First-principles data

## cubic Y2O3 [No. 206], F_O-Hf_Y, charge -2, spin 1, on the Y site with 6 O at a mean 2.28 Å, about C1 symmetry, nucleus: Y with 5 O at 2.23 to 2.38 Å, with the most spin
HSE results
local spin population from Voronoi analysis: 0.211 electrons
PAW-sphere s spin population of the atom: 0.010 electrons
p-projected spin magnetization within the atom's PAW sphere: 0.039 electrons
d-projected spin magnetization within the atom's PAW sphere: 0.090 electrons
Nf↑ − Nf↓ in the atom's PAW sphere: 0.005 electrons

## a 2-atom Ni cluster on bare InP(110), lowest form found, including any reaction with the surface
r²SCAN+rVV10 results
remark: this method missed its lab check; an atom lies within the surface; includes the cost of raising sunken adatoms to the surface; it reacts with the surface, and a lower structure may well be missing
island binding energy per atom with respect to well-separated adatoms (> 0 if bound): 0.51 eV

## the reaction HCOOH* → HCO* + OH* on Ir(111) precovered with 2.5 Me-amd per nm², 1.61 nm² cell, Me-amd: N,N'-dimethylacetamidinate
optB88-vdW//rev-vdW-DF2 results
remark: the same calculation in rev-vdW-DF2 missed its lab check on clean surfaces' barriers
activation barrier relative to the adsorbed reactant: 0.47 eV
reverse reaction barrier with respect to separately adsorbed products: 0.25 eV

## wurtzite ZnO [No. 186], Fe_i, charge +2, 4 unpaired electrons, no free-carrier scattering, 1e20 defects/cm³, averaged over directions
HSE06 (partly with r²SCAN force constants) + T-matrix and Boltzmann transport results
remark: the same calculation in r2SCAN missed its lab check on dopants that give free carriers; the defect's scattering is probably a little low; leaves out scattering by the defect's spin or reorientation
phononic thermal conductivity kph at 200 K: 39.8 W m-1 K-1
phononic thermal conductivity kph at 400 K: 22.2 W m-1 K-1
phononic thermal conductivity kph at 600 K: 15.3 W m-1 K-1

## ZnGaInO4 [No. 10], Mg_Zn-F_i, with its cations ordered, net spin 2 μB at charge +1 and 1 μB at charge 0, in a metastable form at charge 0
DD-r²SCAN results
remark: the same atoms are lower as another defect; the spin is unsure; such values missed their lab check
energy of the effective phonon mode at charge +1, 1D configuration coordinate for the +1/0 transition: 26 meV
energy released on relaxing charge state 0 from the equilibrium geometry of charge state +1 to its own: 1.40 eV
mean number of phonons emitted (Huang–Rhys factor) on relaxing in charge state 0 from the charge +1 geometry: 44
energy of the effective phonon mode at charge 0, 1D configuration coordinate for the +1/0 transition: 28 meV
FWHM at 0 K of the luminescence from electron capture by a centre of charge +1: 0.52 eV

## 4H-SiC, Sc_Si-V_C, 4H polytype, charge +1, on the C site with 4 Si at 1.88 to 1.90 Å and the Si site with 4 C at 1.88 to 1.89 Å, atom: Sc with 4 C at 2.12 to 2.90 Å, part of the defect
HSE06 ΔSCF on r²SCAN geometries results
remark: such values missed their lab check, which had only other elements
Sc 2p binding energy minus that of scandium substituting for silicon in charge state -1: 1.63 eV

## [NbO(C10H13N2O8)(H2O)] in water, pentagonal bipyramidal, singlet, ligand bound by 2 amine N and 3 carboxyl O, protonated at carboxyl O; ligand, in any protonation state: ethylenediaminetetraacetate
B3LYP-D4/C-PCM with 12 explicit outer waters results
mean Nb–O_carboxyl distance: 2.096 Å
mean niobium–amine nitrogen bond length: 2.398 Å
average niobium–oxo bond length: 1.754 Å
average Nb–OH₂ bond length: 2.087 Å
count of donated hydrogen bonds to outer-sphere water: 2
hydrogen-bond number NHB (donor: outer waters, acceptor: solute): 6

## corundum (Al2O3), C_O, net spin 0 μB at charge +6 and 1 μB at charge +5, in a metastable form at charge +5
HISS results
remark: it has rearranged away from the named sites; one charge is never the lowest (negative U); the same atoms are lower as another defect; an unsure charge correction; such values missed their lab check
energy released on relaxing charge state +6 from the equilibrium geometry of charge state +5 to its own: 1.90 eV
mean number of phonons emitted (Huang–Rhys factor) on relaxing in charge state +6 from the charge +5 geometry: 42
energy of the effective phonon mode at charge +6, 1D configuration coordinate for the +6/+5 transition: 39 meV
energy released on relaxing charge state +5 from the equilibrium geometry of charge state +6 to its own: 2.03 eV
mean number of phonons emitted (Huang–Rhys factor) on relaxing in charge state +5 from the charge +6 geometry: 42
energy of the effective phonon mode at charge +5, 1D configuration coordinate for the +6/+5 transition: 43 meV